bixbyite indium(III) oxide, pair made of Ga at the In position and C at the O position (Ga$_\text{In}$–C$_\text{O}$), C1 geometry, q = +2 by RPBE at r2SCAN's lattice => mean distance from C to 2 O neighbours (for the defect's C) 1.282 Å